Task: estimate the DD-PBE0 on HSE06 geometries result for a pair made of a N vacancy and a Ga vacancy (VN–VGa) in GaN (charge -1, spin 1/2, about C1 symmetry, nucleus: Ga with 4 N at 1.92 to 1.96 Å, 1.92 Å from the atom with the most spin, the higher in isotropic coupling's size of 2 such).
Answer: ⁶⁹Ga quadrupole coupling constant 11.7 MHz and integrated spin magnetization in the atom's Voronoi volume -0.003 electrons